DFT results

r2SCAN+rVV10 run on unsupported 3-cation-layer ZrO2 (211) slab cleaved from the antipolar Pbca phase, Miller indices referred to a 10.1 × 5.3 × 5.1 Å cell, clean surface (remark: not checked against measurements) finished: mean cation Bader charge in cation layer 1 (counted from the surface, mean of both faces) = 2.65 e, mean cation Bader charge in cation layer 2 (counted from the surface, mean of both faces) = 2.68 e
r2SCAN+rVV10 run on unsupported 6-cation-layer Hf0.5Zr0.5O2 (100) slab cleaved from the antipolar Pbca phase, Miller indices referred to a 10.0 × 5.2 × 5.1 Å cell, alternating Hf and Zr planes, 1×2 supercell, clean surfaces (remark: not checked against measurements) finished: mean cation Bader charge in cation layer 1 (counted from the surface, mean of both faces) = 2.58 e, mean cation Bader charge in cation layer 2 (counted from the surface, mean of both faces) = 2.66 e, mean cation Bader charge in cation layer 3 (counted from the surface, mean of both faces) = 2.67 e
r2SCAN+rVV10 run on a free-standing (101) film of 8 cation layers cut from polar orthorhombic (Pca21) HfO2, polar axis c, with 3 HCl taken up on each face per 36 Å² cell, faces named by its polarization as cut (remark: not checked against measurements; the film left that phase as it relaxed, and what it became depends on the search) finished: mean cation Bader charge in cation layer 1 (counted from the polarization's positive face) = 2.61 e, mean cation Bader charge in cation layer 2 (counted from the polarization's positive face) = 2.66 e, mean cation Bader charge in cation layer 3 (counted from the polarization's positive face) = 2.66 e, mean cation Bader charge in cation layer 4 (counted from the polarization's positive face) = 2.66 e, mean cation Bader charge in cation layer 5 (counted from the polarization's positive face) = 2.66 e, mean cation Bader charge in cation layer 6 (counted from the polarization's positive face) = 2.66 e